compound & method & remark & result & experiment \\
\hline
InAs0.375P0.625/Hg0.1875Cd0.8125Se on GaSb(110) & HSE06 + spin-orbit coupling & this method failed a lab check: barrier for electrons & conduction band step from InAs$_{0.375}$P$_{0.625}$ to Hg$_{0.1875}$Cd$_{0.8125}$Se 0.0180 eV & - \\
ZnCdTe (31.25% Zn)/Zn$_{0.3125}$Cd$_{0.5}$Mg$_{0.1875}$Se$_{0.3125}$Te$_{0.6875}$ interface grown on Zn$_{0.3125}$Cd$_{0.5}$Mg$_{0.1875}$Se$_{0.3125}$Te$_{0.6875}$(001) & HSE06 + spin-orbit coupling & - & conduction band step from Zn$_{0.3125}$Cd$_{0.6875}$Te to Zn$_{0.3125}$Cd$_{0.5}$Mg$_{0.1875}$Se$_{0.3125}$Te$_{0.6875}$ -0.160 eV; valence band step from Zn$_{0.3125}$Cd$_{0.5}$Mg$_{0.1875}$Se$_{0.3125}$Te$_{0.6875}$ to Zn$_{0.3125}$Cd$_{0.6875}$Te 0.328 eV; calculated energy gap of Zn$_{0.3125}$Cd$_{0.6875}$Te 1.39 eV; calculated energy gap of Zn$_{0.3125}$Cd$_{0.5}$Mg$_{0.1875}$Se$_{0.3125}$Te$_{0.6875}$ 1.55 eV & - \\
GaAs/AlAs interface grown on Al$_{0.875}$Ga$_{0.125}$As(001) & HSE06 + spin-orbit coupling & - & conduction band step from GaAs to AlAs 0.115 eV; valence band step from AlAs to GaAs 0.602 eV; calculated energy gap of GaAs 1.27 eV; calculated energy gap of AlAs 1.99 eV & the interface of AlAs with GaAs: valence band offset 0.4 eV (in size, (110) face, GaAs grown on AlAs, approximate, XPS); the interface of GaAs with AlAs: conduction band offset 0.29 eV (AlAs's edge is the higher, 300 K) \\
Zn$_{0.1875}$Cd$_{0.8125}$S$_{0.8125}$Te$_{0.1875}$/HgZnSe (43.75% Hg) interface grown on Zn$_{0.125}$Mg$_{0.875}$Se(001) & HSE06 + spin-orbit coupling & - & conduction band step from Zn$_{0.1875}$Cd$_{0.8125}$S$_{0.8125}$Te$_{0.1875}$ to Hg$_{0.4375}$Zn$_{0.5625}$Se -0.413 eV; valence band step from Hg$_{0.4375}$Zn$_{0.5625}$Se to Zn$_{0.1875}$Cd$_{0.8125}$S$_{0.8125}$Te$_{0.1875}$ -0.298 eV; calculated energy gap of Zn$_{0.1875}$Cd$_{0.8125}$S$_{0.8125}$Te$_{0.1875}$ 1.69 eV; calculated energy gap of Hg$_{0.4375}$Zn$_{0.5625}$Se 0.975 eV & - \\
InGaAs (75% In)/In$_{0.25}$Al$_{0.25}$Ga$_{0.5}$As interface grown on InP(001) & HSE06 + spin-orbit coupling & - & conduction band step from In$_{0.75}$Ga$_{0.25}$As to In$_{0.25}$Al$_{0.25}$Ga$_{0.5}$As 0.476 eV; valence band step from In$_{0.25}$Al$_{0.25}$Ga$_{0.5}$As to In$_{0.75}$Ga$_{0.25}$As 0.120 eV; calculated energy gap of In$_{0.75}$Ga$_{0.25}$As 0.448 eV; calculated energy gap of In$_{0.25}$Al$_{0.25}$Ga$_{0.5}$As 1.04 eV & - \\
AlAsSb (62.5% Sb)/AlSb interface grown on AlAs$_{0.375}$Sb$_{0.625}$(001) & HSE06 + spin-orbit coupling & - & conduction band step from AlAs$_{0.375}$Sb$_{0.625}$ to AlSb 0.0747 eV; valence band step from AlSb to AlAs$_{0.375}$Sb$_{0.625}$ -0.326 eV; calculated energy gap of AlAs$_{0.375}$Sb$_{0.625}$ 1.49 eV; calculated energy gap of AlSb 1.24 eV & - \\
AlAs/GaAs interface grown on AlAs(110) & HSE06 + spin-orbit coupling & - & conduction band step from AlAs to GaAs -0.126 eV; valence band step from GaAs to AlAs -0.600 eV; calculated energy gap of AlAs 1.99 eV; calculated energy gap of GaAs 1.27 eV & the interface of GaAs with AlAs: conduction band offset 0.29 eV (AlAs's edge is the higher, 300 K), valence band offset 0.46 eV (in size, photoemission) \\
BiYO$_{3}$/Sr$_{0.5}$Pb$_{0.5}$HfO$_{3}$ interface grown on Sr$_{0.5}$Pb$_{0.5}$HfO$_{3}$(001) & a dielectric-dependent hybrid + spin-orbit coupling & this method failed a lab check: barrier for electrons & conduction band step from BiYO$_{3}$ to Sr$_{0.5}$Pb$_{0.5}$HfO$_{3}$ 0.437 eV & - \\
In$_{0.0625}$Ga$_{0.9375}$As$_{0.125}$Sb$_{0.875}$/In$_{0.125}$Al$_{0.4375}$Ga$_{0.4375}$Sb interface grown on GaSb(001) & HSE06 + spin-orbit coupling & - & conduction band step from In$_{0.0625}$Ga$_{0.9375}$As$_{0.125}$Sb$_{0.875}$ to In$_{0.125}$Al$_{0.4375}$Ga$_{0.4375}$Sb 0.559 eV; valence band step from In$_{0.125}$Al$_{0.4375}$Ga$_{0.4375}$Sb to In$_{0.0625}$Ga$_{0.9375}$As$_{0.125}$Sb$_{0.875}$ 0.117 eV; calculated energy gap of In$_{0.0625}$Ga$_{0.9375}$As$_{0.125}$Sb$_{0.875}$ 0.403 eV; calculated energy gap of In$_{0.125}$Al$_{0.4375}$Ga$_{0.4375}$Sb 1.08 eV & - \\
AlAsSb (81.25% Sb)/Al$_{0.0625}$Ga$_{0.9375}$As$_{0.3125}$Sb$_{0.6875}$ interface grown on Al$_{0.0625}$Ga$_{0.9375}$As$_{0.3125}$Sb$_{0.6875}$(001) & HSE06 + spin-orbit coupling & - & conduction band step from AlAs$_{0.1875}$Sb$_{0.8125}$ to Al$_{0.0625}$Ga$_{0.9375}$As$_{0.3125}$Sb$_{0.6875}$ -0.344 eV; valence band step from Al$_{0.0625}$Ga$_{0.9375}$As$_{0.3125}$Sb$_{0.6875}$ to AlAs$_{0.1875}$Sb$_{0.8125}$ -0.320 eV; calculated energy gap of AlAs$_{0.1875}$Sb$_{0.8125}$ 1.34 eV; calculated energy gap of Al$_{0.0625}$Ga$_{0.9375}$As$_{0.3125}$Sb$_{0.6875}$ 0.680 eV & - \\
Ge/SiGe (62.5% Ge) interface grown on Si(001) & HSE06 + spin-orbit coupling & - & conduction band step from Ge to Si$_{0.375}$Ge$_{0.625}$ -0.169 eV; valence band step from Si$_{0.375}$Ge$_{0.625}$ to Ge 0.406 eV; calculated energy gap of Ge 0.455 eV; calculated energy gap of Si$_{0.375}$Ge$_{0.625}$ 0.693 eV & - \\
GaP0.5625Sb0.4375/AlAs0.9375Sb0.0625 on GaAs(001) & HSE06 + spin-orbit coupling & - & conduction band step from GaP$_{0.5625}$Sb$_{0.4375}$ to AlAs$_{0.9375}$Sb$_{0.0625}$ -0.310 eV; valence band step from AlAs$_{0.9375}$Sb$_{0.0625}$ to GaP$_{0.5625}$Sb$_{0.4375}$ 0.745 eV; calculated energy gap of GaP$_{0.5625}$Sb$_{0.4375}$ 1.34 eV; calculated energy gap of AlAs$_{0.9375}$Sb$_{0.0625}$ 1.78 eV & - \\
GaPSb (75% Sb)/In$_{0.875}$Ga$_{0.125}$As$_{0.1875}$P$_{0.8125}$ interface grown on InP(001) & HSE06 + spin-orbit coupling & - & conduction band step from GaP$_{0.25}$Sb$_{0.75}$ to In$_{0.875}$Ga$_{0.125}$As$_{0.1875}$P$_{0.8125}$ -0.514 eV; valence band step from In$_{0.875}$Ga$_{0.125}$As$_{0.1875}$P$_{0.8125}$ to GaP$_{0.25}$Sb$_{0.75}$ 0.842 eV; calculated energy gap of GaP$_{0.25}$Sb$_{0.75}$ 0.858 eV; calculated energy gap of In$_{0.875}$Ga$_{0.125}$As$_{0.1875}$P$_{0.8125}$ 1.19 eV & - \\
InAlP (62.5% In)/Ge interface grown on AlAs$_{0.875}$Sb$_{0.125}$(110) & HSE06 + spin-orbit coupling & this method failed a lab check: barrier for electrons & conduction band step from In$_{0.625}$Al$_{0.375}$P to Ge -0.513 eV & - \\
ZnCdSe (68.75% Zn)/Zn$_{0.5625}$Mg$_{0.4375}$S$_{0.1875}$Se$_{0.8125}$ interface grown on Zn$_{0.875}$Cd$_{0.125}$Se(001) & HSE06 + spin-orbit coupling & - & conduction band step from Zn$_{0.6875}$Cd$_{0.3125}$Se to Zn$_{0.5625}$Mg$_{0.4375}$S$_{0.1875}$Se$_{0.8125}$ 0.485 eV; valence band step from Zn$_{0.5625}$Mg$_{0.4375}$S$_{0.1875}$Se$_{0.8125}$ to Zn$_{0.6875}$Cd$_{0.3125}$Se 0.503 eV; calculated energy gap of Zn$_{0.6875}$Cd$_{0.3125}$Se 1.90 eV; calculated energy gap of Zn$_{0.5625}$Mg$_{0.4375}$S$_{0.1875}$Se$_{0.8125}$ 2.89 eV & - \\
BaTiO3/LaScO3 on KNbO3(001) & a dielectric-dependent hybrid + spin-orbit coupling & this method failed a lab check: barrier for electrons & conduction band step from BaTiO$_{3}$ to LaScO$_{3}$ 2.80 eV & - \\